Calculated properties

At the r2SCAN on r2SCAN+rVV10 geometries level, a surface Mo atom (bonded to 10 Mo, and to N of the adsorbate; 0.1 Å above the adsorbate-free surface's top heavy atom; one of 2 alike) beside intact adsorbed SiMe2(NMe2)2 on bare Mo(110) (coverage 0.89 per nm²) (remark: at best metastable, as a reacted form is lower) shows a ground-state Bader charge of Mo of 0.15 e, an atoms-in-molecules (AIM) charge on Mo with the core vacancy present and its charge counted of -0.29 e and a max–min spread in initial-state Mo 3d5/2 chemical shifts among like atoms of 0.05 eV.